| Compound | Space group | Case | Method | Remark | Result |
|---|---|---|---|---|---|
| WSi2 (tungsten disilicide) | No. 139 | Li on the Si site | PBEsol on r2SCAN geometries | not checked against measurements; may not be converged with the cell's size | Li impurity formation energy, referenced to bulk Li and bulk Si 0.93 eV |
| Mo3Si (trimolybdenum silicide) | No. 223 | bound F–vacancy pair, with the vacancy on the Mo site,, F next to 3 Mo and 3 Si, including the vacancy's formation, F taken from F2 gas, removed Mo referred to the pure element | r2SCAN+rVV10 on rescaled r2SCAN geometries | not checked against measurements | dissolution energy neglecting zero-point vibrations 0.87 eV; impurity solution energy after r2SCAN zero-point correction 0.89 eV |
| an extra Ru atom in amorphous Si3N4 | - | charge +1, Fermi level at mid-gap, mean over cells' lowest sites | r2SCAN+rVV10 on r2SCAN geometries | not checked against measurements; a learned potential made the glass; the guest binds to a flaw of the glass in some cells | solution energy relative to bulk Ru 2.65 eV; incorporation energy relative to an isolated Ru atom -4.02 eV |
| low-k organosilicate glass (SiCOH) with a 1:3 CH3:Si ratio (Si30C10O55H30 supercell) | - | one NH3 molecule, at one cell's lowest site, centred 2.22 Å from the nearest atom of the undisturbed glass, closest contact N to Si 2.01 Å | PBE0-D3(BJ) on r2SCAN+rVV10 geometries | not checked against measurements; the glass is a bond-switching model | binding energy of the dissolved species in the host (free gas as zero, negative if bound) -0.36 eV |